We ran r2SCAN+rVV10 on a tin-on-titanium substitution (Sn_Ti) in Ti3InN [Pm-3m] (doped with 8.33% tin) and found that its calculated HOMO-LUMO gap is 0.000 eV.